DFT results

| Crystal | Symmetry | Theory | Formation energy from the elements [eV atom⁻¹] |
|---|---|---|---|
| BiScTe3 | R3m | PET-OMat-S+D3(BJ) (machine-learned potential) | -0.3 |